{"compound": "bare Ru(0001) versus dried amorphous SiO2, with strained, exposed Si and 1.4 free OH per nm²", "system": "initial uptake of tricarbonyl(trimethylenemethane)ruthenium after the inhibitor aniline (100 Pa; a layer with a one-molecule gap in each cell wherever it stays), partial pressure of the precursor: 10 Pa", "method": "transition-state theory on rev-vdW-DF2//r²SCAN+rVV10 (no better than guessing on published processes)", "remark": "this method missed its lab check on sticking probabilities; first steps on ideal surfaces, not a film's selectivity; one patch of a glass that a learned potential made; the limits are for a further step that takes 1 s or no time; the slab has a lower form; this approach missed its lab check on selectivity; uptake on Ru(0001) may be too high", "lower limit of log10 of the uptake rate on Ru(0001) over that on dried SiO2 (250 °C)": 8.2, "lower limit of log10 of the uptake rate on Ru(0001) over that on dried SiO2 (350 °C)": 7.7, "upper limit of log10 of the uptake rate on Ru(0001) over that on dried SiO2 (250 °C)": 12.0, "upper limit of log10 of the uptake rate on Ru(0001) over that on dried SiO2 (350 °C)": 12.9}